Simulation summary

Ni3Pd in I4/mmm was studied in r2SCAN meta-GGA, where its lowest optical phonon frequency at Γ (imaginary shown as negative) equals 115.2 cm⁻¹.